Calculated properties

At the LAK on r2SCAN geometries level, a Ga atom (bonded to 4 O at 1.80 to 1.85 Å) in amorphous InGaZnO4 of low density (4.75 g/cm³) (defect-free, quenched sample 3) (remark: such values missed their lab check; a learned potential made the glass) shows a ⁷¹Ga NMR quadrupolar coupling parameter C_Q of 15.4 MHz.